DFT results

compound	symmetry	case	functional	result
Fe5Si7	I4mm	-2% biaxial strain in the (001) plane	r2SCAN	density of states within about 0.4 eV of the Fermi level 0.486 states/eV per atom; spin polarisation near the Fermi level -60.38 %; largest spin moment on one atom 1.430 μB
B6Nb4W	No. 65	-	MS0	density of states within about 0.4 eV of the Fermi level 0.312 states/eV per atom
Sc5GeSeS4	C2/m	+3.6% biaxial strain in the (010) plane	HSE06	density of states within about 0.4 eV of the Fermi level 0.200 states/eV per atom; energy relative to the unstrained cell 27.50 meV/atom; mean in-plane stress, positive in tension 5.558 GPa
Ti4Mn2Rh4Au2Al3Ga	Fmm2	+3% uniaxial strain along [010]	HSE06	density of states within about 0.4 eV of the Fermi level 0.256 states/eV per atom
Se8TaVZr2	No. 2	-	r2SCAN	density of states within about 0.4 eV of the Fermi level 0.277 states/eV per atom; spin polarisation near the Fermi level 63.72 %; largest spin moment on one atom 1.851 μB
Co7RuTa4	No. 10	biaxially strained by +1.2% in the (001) plane	PBEsol	density of states within about 0.4 eV of the Fermi level 1.409 states/eV per atom; spin polarisation near the Fermi level -9.68 %; largest spin moment on one atom 0.443 μB; energy relative to the unstrained cell 4.286 meV/atom; mean in-plane stress, positive in tension 4.810 GPa
AlC2Ti3	No. 194	[1-100], [0001] shear strain component = +1.5%	vdW-DF-cx	density of states within about 0.4 eV of the Fermi level 0.326 states/eV per atom
NbSe2	No. 186	-	HSE06+D3(BJ)	density of states within about 0.4 eV of the Fermi level 0.609 states/eV per atom
Cd3Hg3Se5Te	No. 12	lattice parameters set to Zn3Hg3Se5Te values	r2SCAN	density of states within about 0.4 eV of the Fermi level 0.295 states/eV per atom
Pb5Ge4Si7	Pm	-	N12	density of states within about 0.4 eV of the Fermi level 0.229 states/eV per atom
Ba4Pd4Li3AgZn4	R3m	-	AM05	density of states within about 0.4 eV of the Fermi level 0.524 states/eV per atom
C8Si5Sn3	No. 156	under 0.5 GPa pressure	HSE06	density of states within about 0.4 eV of the Fermi level 0.134 states/eV per atom
NbW2Mo8	C2/m	-2.4% biaxial strain in the (010) plane, other dimensions held	r2SCAN+SOC	density of states within about 0.4 eV of the Fermi level 0.493 states/eV per atom
FeNb2Ta3	No. 65	alternating spin-up and spin-down (010) planes	PBEsol	density of states within about 0.4 eV of the Fermi level 0.942 states/eV per atom; largest spin moment on one atom 0.526 μB; energy relative to the ferromagnetic start -5.65 meV per Fe atom
Co6Hf7	No. 166	-	PBEsol	density of states within about 0.4 eV of the Fermi level 0.966 states/eV per atom
Fe8MnNiPd2	No. 25	-	HSE12	density of states within about 0.4 eV of the Fermi level 0.283 states/eV per atom; spin polarisation near the Fermi level -44.18 %; largest spin moment on one atom 3.724 μB
HfIn2Zn12Zr	No. 139	lattice parameters set to HfZrPd12In2 values	rMS-RPBEl	density of states within about 0.4 eV of the Fermi level 0.426 states/eV per atom
Al6Cu3PtRu2	No. 123	-	TPSS	density of states within about 0.4 eV of the Fermi level 0.279 states/eV per atom
Bi3Ca7O2	No. 139	biaxially strained by +0.8% in the (001) plane	PBEsol	density of states within about 0.4 eV of the Fermi level 0.450 states/eV per atom; energy relative to the unstrained cell 0.704 meV/atom; mean in-plane stress, positive in tension 0.534 GPa
MnV11	No. 71	-	r2SCAN+rVV10	density of states within about 0.4 eV of the Fermi level 1.379 states/eV per atom
FeBi2O6	Pnnm	at 20 GPa	SCAN+rVV10	density of states within about 0.4 eV of the Fermi level 0.248 states/eV per atom; spin polarisation near the Fermi level 5.33 %; largest spin moment on one atom 0.955 μB
Bi3Fe2O9Sc	No. 12	-	rMS-RPBEl	density of states within about 0.4 eV of the Fermi level 0.318 states/eV per atom; spin polarisation near the Fermi level -63.40 %; largest spin moment on one atom 1.631 μB
Hf4InC3	P63/mmc	-	PBEsol	density of states within about 0.4 eV of the Fermi level 0.215 states/eV per atom
AsSb2Te	No. 166	-	mTASK	density of states within about 0.4 eV of the Fermi level 0.475 states/eV per atom